Fe3B0.25C0.75 (space group Pnma, orthorhombic), random solid solution by r2SCAN meta-GGA => volume per atom 9.7 A^3/atom